{"formula": "ZnSe2", "sg": "P63/mmc", "xc": "DFT-LDA", "ΔE relative to the pyrite structure [meV per atom]": 263.6}